crystal	symmetry	case	theory	formation energy [eV]
Zr2Ti2VN5	No. 166	neutral titanium-site vacancy, pure-element reservoirs, 40-atom supercell	SevenNet-0 (machine-learned potential)	3.5